Calculated properties

[optB88-vdW] PtGe3Se4Te4 in Cm (remark: doubtful: it includes the strain energy of another functional's geometry): formation energy referenced to the P21/m phases of PtSeTe and GeSeTe = 39.25 meV per atom